Calculated properties

We ran r2SCAN+rVV10 on rhombohedral Nb₂CSe₂ [R-3m] and found that its CIELAB lightness is 67, its CIE a* is 4, its CIELAB b* is -4 and its colour coordinate C* (CIELAB) is 6.